Simulation summary

GGA-PBEsol gives C15 Ir2Ca a density of states N(E) averaged over approximately EF ± 0.2 eV of 0.956 states/eV per atom. MACE-MPA-0 (machine-learned potential) gives the yttrium aluminum nitride YAlN2 [P3m1] a volume per atom of 14.4 Å³/atom.